uncovered monoclinic HfO2(-111), reaction WF6 → WF5* + F* (dissociative adsorption), 1.31 nm² cell by r2SCAN+rVV10 (remark: this method missed its lab check on barriers) => activation energy with respect to the adsorbed reactant 0.27 eV, apparent activation energy (TS relative to the separated reactants) -2.43 eV, energy barrier of the reverse step 0.33 eV
a single Ag adatom at a close-packed step of Nb(110) by PBEsol => adatom energy at the step bottom relative to the terrace -0.400 eV
zinc-blende InP (F-43m), P on In's site next to S on P's site, charge +1, C3v symmetry, local vibrational mode: the 6th highest of 6 found about its light atoms, 2-fold degenerate, in a phonon gap by r²SCAN (remark: further local modes may be missing) => kinetic energy distribution (KED) fraction for the P atom in the defect 0.13, kinetic energy distribution (KED) fraction for the S atom in the defect 0.09, max. E_kin(atom)/E_kin(mode) among the 3 P atoms at 2.27 Å from the defect P 0.06, fraction of the mode's kinetic energy on one P atom 2.27 Å from the defect P (2nd largest among 3 such atoms) 0.05, kinetic energy distribution (KED) fraction for the most strongly contributing of 3 In atoms located 2.52 Å from the defect S 0.05, mode kinetic energy fraction on In at 2.52 Å from the defect S atom (2nd highest value among 3 such neighbors) 0.05
Si0.5Ge0.5(100)(2×1) with two F per dimer (one on each atom), etch step F2(g) → F (on a further Ge and a further Si) + F (on the site's neighbour Si), with the surface's Ge-Si parted (the first reaction of F2 near the Ge-Si dimer bond of (*Ge)(*Si)(*SiF)GeF), at a site with one Ge that starts bonded to F at 1.75, Si at 2.40, Si at 2.47 and Ge at 2.44 Å, 1.22 nm² cell by HSE06-D3(BJ)//r2SCAN+rVV10 (remark: r2SCAN+rVV10 missed its lab check on barriers; another bond may react more easily; one random arrangement of the alloy; the saddle may be that of another motion) => reaction barrier measured from the adsorbed initial state -0.04 eV, E(TS) − E(separated reactants) -0.04 eV, E_a (reverse) 6.33 eV, overall activation energy (maximum energy increase from any state to any subsequent state) 0.00 eV
gas-phase protolysis TaH3Cp2 + HCl → TaH2Cp2Cl + H2 by r2SCAN-D4//ωB97X-D3(BJ) (remark: the same calculation in ωB97M-V missed its lab check on transition metals' reaction enthalpies) => ΔH_rxn at 298 K -77.3 kJ mol⁻¹
reaction of Ta(CH3)Cl4 with HCl to form TaCl5 and CH4 in the gas phase by transition-state theory with Eckart tunneling on r2SCAN-D4//ωB97X-D3(BJ) (remark: the same calculation in ωB97M-V missed its lab check on rates) => common logarithm of the high-pressure limiting rate coefficient in cm³ molecule⁻¹ s⁻¹ at 100 °C -16.4, common logarithm of the high-pressure limiting rate coefficient in cm³ molecule⁻¹ s⁻¹ at 200 °C -15.8, common logarithm of the high-pressure limiting rate coefficient in cm³ molecule⁻¹ s⁻¹ at 300 °C -15.4, common logarithm of the high-pressure limiting rate coefficient in cm³ molecule⁻¹ s⁻¹ at 400 °C -15.0
Al7BN8 (Cm), Pb on Al's site, an ordered alloy, on the 4b site with 4 N neighbours at a mean 1.90 Å by r²SCAN => d_NN(Pb–N) at q = +1 2.07 angstrom, lead displacement from the lattice site in the +1 charge state 0.04 angstrom, d_NN(Pb–N) at q = 0 2.15 angstrom, lead displacement from the lattice site in the 0 charge state 0.13 angstrom, d_NN(Pb–N) at q = -1 2.19 angstrom, lead displacement from the lattice site in the -1 charge state 0.13 angstrom
gas-phase reaction Al(CH3CH(CH3)O)(CH3)2 + N2H4 → Al(CH3CH(CH3)O)(NH2NH)(CH3) + CH4 by transition-state theory with Eckart tunneling on CCSD(T)//ωB97X-D3(BJ) (remark: the same calculation in ωB97M-V missed its lab check on rates) => common logarithm of the high-pressure limiting rate coefficient in cm³ molecule⁻¹ s⁻¹ at 100 °C -18.9, common logarithm of the high-pressure limiting rate coefficient in cm³ molecule⁻¹ s⁻¹ at 200 °C -18.2, common logarithm of the high-pressure limiting rate coefficient in cm³ molecule⁻¹ s⁻¹ at 300 °C -17.7, common logarithm of the high-pressure limiting rate coefficient in cm³ molecule⁻¹ s⁻¹ at 400 °C -17.3
4H-SiC (No. 186), niobium substituting for silicon, 4H polytype, charge -1, spin 1, on the quasi-cubic site of Si, about C3v symmetry, nucleus: C with 3 Si at 1.83 to 1.84 Å and 1 Nb at 2.08 Å, 2.08 Å from the atom with the most spin, mean of 3 alike by DD-PBE0 on HSE06 geometries => A_iso(¹³C) -6.73 MHz, ¹³C anisotropic hyperfine parameter b (A∥ = a + 2b) 1.18 MHz, Voronoi spin population of the atom 0.054 electrons
solid C6H18AsCl2NSi2 (SMILES C[Si](C)(C)N([As](Cl)Cl)[Si](C)(C)C), molecular crystal, space group P-1, 2 formula units per primitive cell by rev-vdW-DF2 => smallest intermolecular As–H separation 2.96 angstrom
a-Ga2O3, O atom (bonded to 3 Ga; 3.08 Å from the defect) at an O vacancy (charge +2; the missing O was bonded to 3 Ga; nearest metals Ga at 1.9 Å, Ga at 1.9 Å, Ga at 2.0 Å, Ga at 3.1 Å and Ga at 3.2 Å) by LAK on r2SCAN geometries (remark: such values missed their lab check; a learned potential made the glass) => ¹⁷O QCC (C_Q) 4.24 MHz
cubic diamond (C), aluminum-vacancy complex, charge -2, spin 1/2, about C2h symmetry, nucleus: C with 4 C at 1.52 to 1.55 Å, 1.52 Å from the atom with the most spin, mean of 4 alike by HSE06 => A(¹³C) principal value (smallest in magnitude) -5.90 MHz, ¹³C hyperfine principal value A_2 (intermediate in magnitude) -7.12 MHz, ¹³C hyperfine tensor eigenvalue with the largest absolute value -7.54 MHz, core-polarization contribution to the ¹³C isotropic hyperfine coupling constant 0.60 MHz
amorphous SiO2 with 4.1 Si-CH3 groups/nm², C atom (in C5H8O2; bonded to 3 H and C; one of 2 alike) of reacted acetylacetone (enol) (turned into C6H11O2 (with CH3 from the slab, on Si)), coverage 0.69 per nm² by r2SCAN ΔSCF on r2SCAN+rVV10 geometries (remark: not checked against measurements; one small patch, and a learned potential made the glass; other products may be lower) => C 1s BE shift relative to the free Hacac molecule (C bonded to 3 H and C), 2-atom average -1.21 eV, initial-state part of the C 1s shift (relative to C bonded to 3 H and C in gaseous Hacac, a mean over 2 such atoms) -0.66 eV, final-state (screening) part of the C 1s shift (relative to C bonded to 3 H and C in gaseous Hacac, a mean over 2 such atoms) -0.55 eV
HfZrO4 (hafnium zirconium oxide) (No. 7), scandium substituting for hafnium adjacent to a missing oxygen atom, on the O site with 2 Hf + 1 Zr neighbours at a mean 2.11 Å, net spin 1 μB at charge 0 and 0 μB at charge -1, in a metastable form at charge -1 by DD-r2SCAN (remark: such values missed their lab check) => emission bandwidth at 0 K for electron capture by a center of charge 0 0.46 eV
bulk ZnO (P63mc) in which arsenic occupies 2.78% of the zinc positions (impurity density 1.2×10²¹ cm⁻³), periodic array of neutral dopants, at the undoped r2SCAN lattice, site symmetry m, no spin-orbit coupling by HSE06 on r2SCAN geometries (remark: not checked against measurements; another form is close in energy, and other methods may prefer it) => ε_F − ε_c for the undoped host with a jellium background at matched electron concentration 1.214 eV
the reaction Al(C2H5)2* + CuCl* → Al(C2H5)2Cl* + Cu* on Al/Cu-terminated θ-CuAl2(101) by r2SCAN+rVV10//rev-vdW-DF2 (remark: the same calculation in rev-vdW-DF2 missed its lab check; the saddle is only one stage's, and another may be higher; DFT didn't follow the whole path) => activation energy relative to the separately adsorbed reactants 0.01 eV
a-InGaZnO4 cooled at a rate of 270 × 10¹² K/s, O atom (neighbours Ga at 1.82 Å (which has 4 O), In at 2.11 Å (5 O), In at 2.12 Å (4 O); 2.46 Å from the defect) at an O vacancy with one H 3.0 Å away (charge 0; as H on metal; the missing O was bonded to 1 In, 1 Ga and 1 Zn; the metals nearest to the vacant site are Zn at 1.7 Å, In at 2.1 Å, Ga at 2.5 Å, Zn at 3.2 Å and Zn at 3.5 Å) by HSE06 on r2SCAN geometries (remark: not checked against measurements; a learned potential made the glass; this form is never the stable one in HSE06) => ¹⁷O isotropic hfcc -40.9 MHz, principal ¹⁷O hyperfine coupling constant of smallest magnitude -30.2 MHz, principal ¹⁷O hyperfine coupling constant of intermediate magnitude -30.4 MHz, ¹⁷O hyperfine coupling A_zz (largest-magnitude principal value) -62.1 MHz
amorphous InGaO_x (In/Ga = 1/2), In atom (bonded to 6 O; 3.95 Å from the defect) at an O vacancy holding two H (charge 0; as two H on metals; the missing O was bonded to 3 Ga; nearest metals Ga at 1.9 Å, Ga at 2.3 Å, Ga at 2.4 Å, Ga at 2.9 Å and Ga at 3.0 Å) by r²SCAN (remark: not checked against measurements; a learned potential made the glass; with the core hole its sign may differ) => initial-state In 1s core-level binding energy shift relative to the In average in the defect-free film -0.66 eV, initial-state In 1s core-level shift (CLS) from the same atom's binding energy in the pristine structure -0.12 eV
cyclo[C(CH2CH3)CH2CH2CHCH](ads) → EtCpH(ads) + H(ads) on iridium(100), EtCpH: 1-ethylcyclopentadiene by r2SCAN+rVV10//rev-vdW-DF2 (remark: not checked against measurements) => reaction energy with each species adsorbed separately -0.98 eV
F solute at the (10-13)[1-210] STGB in hcp Ru, substituting for Ru, 1.5 solute atoms per nm² by r2SCAN + Landauer transport (remark: this method missed its lab check on pure metals' clean boundaries; may not be converged) => solute contribution to the specific grain boundary resistance 0.102 fΩ m², Sharvin-corrected specific resistance 0.420 fΩ m², electron reflection coefficient R (mean) 42.6 %, specific Landauer conductance (per unit area) 1.014 ×10¹⁵ S/m²
Ta2AlC (tantalum aluminum carbide) (No. 194), bismuth substituting for carbon by RPBE on r2SCAN geometries (remark: not checked against measurements) => defect formation energy of dissolved Bi, carbon chemical potential from diamond, Bi from its bulk 10.82 eV
cleavage of adsorbed N2H4 into 2 surface-bound NH2 fragments on the (110) surface of molybdenum already carrying 2.3 acetylacetonate groups per square nanometer, 1.75 nm² cell, acac: acetylacetonate by RPBE//rev-vdW-DF2 (remark: not checked against measurements; the layer rearranges into a lower form than its reference; the layer has a lower arrangement that the search missed) => reaction energy with each species adsorbed separately -2.29 eV
pristine β-Si3N4(0001), C atom (bonded to 2 H and C, and to Si of the surface) of intact adsorbed GaEt3, coverage 0.67 per nm² by HSE06 ΔSCF on r2SCAN+rVV10 geometries (remark: its lab check passed, but had no case like this; the surface is metastable, as it has a lower form; partly dissociated, with a bond stretched by over 18%; at best metastable, as a reacted form is lower) => C 1s core-level binding energy (CLBE, from the surface's pre-adsorption vacuum level, aligned to one measured peak) 290.12 eV
fluorinated bixbyite In2O3(111), with 10.1 F per nm², recoil ejection of O from the surface, kick along the outward normal to the O atom, which has 3 O-In bonds to the surface and lies 1.27 Å below the highest atom, 1.78 nm² cell at 0 K, one trajectory after a recoil of 7.199 eV by r2SCAN molecular dynamics => rise in potential energy 5.89 fs into the simulation 0.93 eV, rise in potential energy 12.62 fs into the simulation 3.17 eV, rise in potential energy 19.97 fs into the simulation 4.95 eV, rise in potential energy 32.21 fs into the simulation 5.80 eV, rise in potential energy 47.99 fs into the simulation 6.33 eV, rise in potential energy 68.99 fs into the simulation 6.50 eV